DFT results

1. silicon-rich amorphous SiN:H containing 13 at.% hydrogen (modeled as Si52N56H16), reaction Si-Si + HCl → Si-Cl + H-Si of one molecule with one Si-Si bond, post-reaction, one 2.28 Å Si–Si bond taken as typical, attacked Si bonded to 2 N and 2 Si, leaving Si to 2 N and 2 Si angled at 86°, 102°, 119° from the bond: r2SCAN+rVV10 (remark: the glass is a bond-switching model; other bonds change too; the attacked bond doesn't fully break) attacked silicon to leaving silicon distance 2.23 angstrom, Si–Cl_mol distance at the attacked Si 2.25 angstrom, r(Cl_mol···H_transferred) 4.55 angstrom, internuclear distance r from the migrating H to the leaving-group Si 1.58 angstrom
2. 4H-SiC, N interstitial paired with a Ti atom occupying a Si lattice site, 4H polytype, charge 0, spin 1/2, on the quasi-cubic site of Si, about Cs symmetry, nucleus: C with 4 Si at 1.85 to 1.90 Å, 3.93 Å from the atom with the most spin, mean of 2 alike: r2SCAN on HSE06 geometries local spin population from Voronoi analysis 0.025 electrons
3. (-111) surface of HfF4, reaction Hf(C2H5)* + F* + C2H6(g) → Hf(C2H5)2* + HF(g) at a top Hf atom (originally bonded to 6 F), surface area of 1.78 nm² per cell: rev-vdW-DF2//r2SCAN+rVV10 (remark: not checked against measurements) ligand uptake energy (negative = exothermic) 2.40 eV
4. H/Si(110) (H-capped everywhere but the reacting site), band of the antisymmetric deformation of SiH3 bonded to Ge (mixed with the antisymmetric deformation of SiH3 bonded to Si; 2 modes per cell) at the reacting site after the step Si2H6(g) → SiH3* + SiH3* (at two bonded surface atoms (bare Si and bare Ge)), in-plane cell area of 1.3 nm²: r2SCAN+rVV10 (remark: the product may have lower forms) harmonic vibrational frequency of the band's lowest mode 937 cm^-1, harmonic vibrational frequency of the band's highest mode 948 cm^-1
5. Sb2Te3, Sb recoil, tetradymite, 140-atom cell, T = 0 K, lattice relaxed with r2SCAN+rVV10, knock-on atom with 6 Te neighbours, launched along [-0.84 1 -0.16 -0.28], 14° from pointing straight at a bonded neighbour, 0.8 Å miss distance from the Te atom 3.1 Å ahead, one MD trajectory, recoil energy 10.9 eV: DFT (r2SCAN) (remark: not checked against measurements) total formation energy of the relaxed residual defects 1.11 eV
6. Al2Pt in Fm-3m, vacancy-mediated migration of In, replacing aluminum, with an aluminum-site vacancy as its partner: PBEsol on r2SCAN geometries (remark: the same calculation in r2SCAN missed its lab check) activation energy for diffusion with a frozen-in vacancy concentration 0.75 eV
7. In-Ga-O in the amorphous phase (In:Ga at. ratio 1:2), Ga atom (bonded to 4 O; 3.34 Å from the defect) at an O vacancy holding one H (charge +1; as H on metal; the missing O was bonded to 2 Ga; nearest metals Ga at 1.8 Å, Ga at 2.0 Å, Ga at 2.7 Å, In at 3.3 Å and In at 3.6 Å): DFT (r2SCAN) (remark: such values missed their lab check; a learned potential made the glass) C_Q(⁷¹Ga) -14.9 MHz, quadrupolar asymmetry parameter ηQ 0.59
8. vapor-phase protonolysis of Al(CH3CH(CH3)O)(CH3)2 with HBr, yielding Al(CH3CH(CH3)O)(CH3)Br + CH4: r2SCAN-D4//ωB97X-D3(BJ) ΔH of reaction at 298 K -171.1 kJ/mol
9. CH3CCCCH2(ads) on (Al,Rh)-terminated RhAl(110) with AlCl(ads) already present at 4.9 nm⁻², in-plane cell area 1.01 nm²: rev-vdW-DF2 (remark: an adsorbed state may be short-lived) Bader net charge Q_ads -1.39 e, work function change upon adsorption, ΔΦ -0.95 eV, maximum harmonic vibrational wavenumber of the adsorbate 2993 cm^-1
10. the gas-phase silylation MoOF4 + Si2Cl6 → MoO(SiCl3)F3 + SiCl3F: transition-state theory with Eckart tunneling on PW6B95-D3(BJ)//ωB97X-D3(BJ) (remark: not checked against measurements) log₁₀ of the second-order rate constant (cm³ molecule⁻¹ s⁻¹) in the infinite-pressure limit at 100 °C -34.3, log₁₀ of the second-order rate constant (cm³ molecule⁻¹ s⁻¹) in the infinite-pressure limit at 200 °C -30.3, log₁₀ of the second-order rate constant (cm³ molecule⁻¹ s⁻¹) in the infinite-pressure limit at 300 °C -27.7, log₁₀ of the second-order rate constant (cm³ molecule⁻¹ s⁻¹) in the infinite-pressure limit at 400 °C -25.8
11. α-GaN, P atom occupying a N lattice site paired with an As atom occupying a N lattice site, charge +1, spin 1/2, about C1 symmetry, nucleus: Ga with 2 N at 1.87 Å, 1 P at 2.23 Å and 1 As at 2.30 Å, 2.3 Å from the atom with the most spin: PBEsol on HSE06 geometries (remark: the isotropic part lacks core polarization) ⁶⁹Ga isotropic hyperfine coupling -27.5 MHz, Ga-69 dipolar hyperfine constant A_dip (A∥ = A_iso + 2A_dip) 23.4 MHz
12. In-Zn-O in the amorphous phase (In:Zn at. ratio 2:1), O atom (of a hydroxyl; neighbours Zn at 2.06 Å (which has 4 O), In at 2.19 Å (6 O); H at 0.995 Å; 1.0 Å from the defect) at interstitial H (charge -1; as a hydroxyl; nearest metals Zn at 2.4 Å, In at 2.8 Å, In at 2.9 Å, In at 3.0 Å and In at 3.1 Å): DFT (r2SCAN) (remark: such values missed their lab check; a learned potential made the glass; metals trap two of the electrons, and in HSE06 such forms are almost never as stable as charge +1) ¹⁷O NMR quadrupolar coupling parameter C_Q -4.57 MHz, quadrupolar asymmetry parameter ηQ 0.41
13. ZB GaAs, Ga vacancy paired with a Si atom occupying a Ga lattice site, minimum-energy configuration at every charge state: DFT (r2SCAN) (remark: the spin is unsure) (−/0) CTL above the VBM 0.16 eV, pressure coefficient of the energy separation from the VBM up to the (0/-1) level -7 meV/GPa, pressure coefficient of EC − ε(0/-1) 118 meV/GPa
14. freestanding (101)-oriented Hf0.5Zr0.5O2 thin film 8 cation layers thick, cut from the ferroelectric orthorhombic Pca2_1 phase, polar along c, Hf and Zr ordered in alternate layers, positive face carrying 1 extra NH2⁻ and negative face 1 extra H⁺ per 37 Å²: r2SCAN on r2SCAN+rVV10 geometries (remark: not checked against measurements; the bare film is only metastable) total-energy change per pair of compensating surface charges, relative to the bare film, with NH3 consumed (negative if favored) -2.491 eV
15. Sc/V-codoped HfO2 in the antipolar Pbca phase, 9.38 cation% Sc and 9.38 cation% V, fully relaxed, single Hf26Sc3V3O64 SQS: r2SCAN+rVV10 volume per cation site 32.22 Å3
16. the aqueous cleavage of the Al-O bond of AlF2(H2O)-OAl(OH)2(H2O) (a cluster model of Al2O3) by HF with H3O⁺, 3 further explicit waters, etchant at 1 mol/L, its parts already together, a path on which the metal first binds the new group: ωB97M-V/SMD//B3LYP-D4 (remark: this method missed its lab check; the metal has fewer neighbors than in many solids, so may react far more easily than its film; the metal may hold too few waters; ωB97M-V's barriers on metals are below measured ones; forms with a further bridge, which can be much lower, were left out) ΔE‡_elec(gas) contribution to ΔG‡ (25 °C) 126.8 kJ/mol, implicit solvation contribution to the free energy barrier at 25 °C -79.3 kJ/mol, zero-point energy contribution to the Gibbs free energy of activation at 25 °C -2.7 kJ/mol, thermal enthalpy contribution to the Gibbs free energy of activation at 25 °C -1.1 kJ/mol, −TΔS‡ at 25 °C -0.9 kJ/mol
17. transition state of the gas-phase oxidative addition Ir(Me-amd)(CO)2 + SiH2Cl2 → Ir(Me-amd)(SiH2Cl)Cl(CO)2, singlet path; Me-amd: N,N'-dimethylacetamidinate: ωB97X-D3(BJ) Si-Cl distance (breaking bond) 2.23 angstrom, MBO(Si–Cl) for the breaking bond 0.81, length of the forming Ir–Si bond 2.52 angstrom, Mayer bond order of the forming Ir-Si bond 0.60, length of the forming Ir–Cl bond 2.50 angstrom, Mayer bond order of the forming Ir-Cl bond 0.36
18. beta-Si3N4 in P63/m, Hf atom occupying a Si lattice site paired with a Ge atom occupying a Si lattice site, minimum-energy configuration at every charge state: DD-r2SCAN (remark: the pair may not be bound; its two charges lie on unlike sites or axes; not checked against measurements) (2−/0) CTL above the VBM 5.01 eV, pressure coefficient of the energy separation from the VBM up to the (0/-2) level 1 meV/GPa, pressure coefficient of EC − ε(0/-2) 13 meV/GPa
19. cubic AlSb, Sr atom occupying an Al lattice site, μi = μi(pure element) for every species: hybrid DFT (HSE06) (remark: not converged with the cell's size; not checked against measurements) defect formation energy ΔHD,q (q = +1, EF = EV) 1.00 eV
20. reaction Si2H6* → 2 SiH3* on Ru(10-15) precovered with 2.4 Me-amd per nm², 1.69 nm² cell, Me-amd: N,N'-dimethylacetamidinate: harmonic transition-state theory on r2SCAN+rVV10//rev-vdW-DF2 (remark: the same calculation in rev-vdW-DF2 missed its lab check on clean surfaces' barriers; an adsorbate has partly split; an adsorbed state may be short-lived; it may split as it lands; the barrier may be far too high, as the path may not begin at the reactant's lowest pose; only an estimate, as no saddle converged) log10 of the forward rate coefficient in s⁻¹ at 200 °C 6.0, log10 of the forward rate coefficient in s⁻¹ at 300 °C 7.2, log10 of the forward rate coefficient in s⁻¹ at 400 °C 8.0
21. SiO2(101) (α-cristobalite, 4.9 single silanols/nm²), band of the O-H stretch of OH bonded to Si (one mode per cell) at the reacting site before the step O-MoOCl3* + H2O → O-MoOCl2(OH)* + HCl (earlier: MoOCl4 binds at O-H and loses Cl as HCl), in-plane cell area of 1.6 nm²: r2SCAN+rVV10 (remark: not checked against measurements) per-cell infrared absorption intensity for light polarized normal to the surface 9.6 km/mol
22. bare Cu2O(111), S atom (bonded to H and C, and to Cu of the surface) of intact adsorbed EtSH, coverage 0.81 per nm²: r2SCAN on r2SCAN+rVV10 geometries (remark: another termination may be more stable; the surface is metastable, as it has a lower form; less sure, as electrons probably drifted into a level that the hole pulls down) final-state partial charge on S from Bader analysis, including the charge of the core hole -0.11 e, adsorbate's uptake of Bader electrons in response to core ionisation (overstates the charge transfer) 0.41
23. Ge dangling bond backed by Si_2Ge, with added F, in the interface region of SiO2 on a strain-relaxed Si0.5Ge0.5(001) substrate, 0.5 Å from interface 2 on the Si0.5Ge0.5 side: DFT (r2SCAN) (remark: one site in one model; one charge is only metastable; a lower structure may be missing; the same calculation in HSE06 missed its lab check) trap energy ET − EV for the +2/0 transition, with respect to the Si0.5Ge0.5 valence band -1.41 eV
24. Ga-Zn-O in the amorphous phase (Ga:Zn at. ratio 5:1), Ga atom (bonded to 5 O at 1.87 to 2.18 Å), pristine structure from quench run 4: LAK on r2SCAN geometries (remark: such values missed their lab check; a learned potential made the glass) C_Q(⁷¹Ga) 22.2 MHz